DFT-r2SCAN run on tetragonal Al₂GaP₂As (I-4m2), +3% uniaxial strain along [110] finished: average transverse strain = -0.906 %
DFT-r2SCAN run on orthorhombic Ti₃TaSi₄ (Pmm2) finished: electronic DOS in a window of about ±0.2 eV centered on the Fermi energy = 0.418 states/eV per atom
DFT-HSE06 run on tetragonal InRuZr₂ (P4/mmm), at 16 GPa finished: mean atomic volume = 17.8 Å³ per atom
DFT-r2SCAN run on tetragonal Al₂Ni₂RuGe (I4/mmm) finished: calculated electronic band gap = 0.00 eV